Simulation summary

[r2SCAN+D3(BJ)] Ga2Cu2ScMg (P-3m1), (11-20) face, 4.2 Å thick layer: work function = 4.30 eV
[MACE-MPA-0 (machine-learned potential)] PtLaMg (P4/nmm), (100) face, 4.2 Å thick layer: surface energy σ = 0.63 J m-2
[r2SCAN+rVV10] ordered MoS0.5Se1.5 (Pmm2), neutral V_S defect, 48-atom supercell: avg. 1NN radial relaxation around the defect (+ outward, − inward) = -0.019 angstrom, largest displacement of a host atom = 0.076 angstrom
[LDA] ZrNiSi (Imm2), (100) surface, 3.9 Å film (remark: doubtful: it includes the strain energy of another functional's geometry): surface energy σ = 2.52 J m-2
[PBEsol] MgBaSi (Pnma), (010) face, 9.5 Å thick layer: computed band-gap energy = 0.22 eV
[PBEsol] ordered Cs0.5Rb1.5AgP0.5As0.5 (Pm): formation enthalpy = -0.33 eV/atom
[r2SCAN] Ni4S, (001) film, about 10 Å thick, with Cu for the outermost Ni: work function = 4.23 eV
[r2SCAN] Zn3Sr2O5 (Immm), (010) face, 8.4 Å thick layer: surface energy σ = 0.79 J m-2
[rVV10] Pd3Ti2Te8Se2 (P3m1): DOS near EF (about ±0.4 eV) = 0.672 states/eV per atom
[r2SCAN] W3NbTa2C6 (Cm), neutral V_W defect (site 2 of 3), 24-atom supercell: DOS near EF (about ±0.4 eV) = 0.373 states/eV per atom
[HSE06] Ti3CS (Cmcm), neutral O_i defect, 30-atom supercell: DOS near EF (about ±0.4 eV) = 0.311 states/eV per atom
[PBEsol] SnPb4Te5 (Immm) (remark: without LO-TO splitting): top zone-centre optical mode = 115 1/cm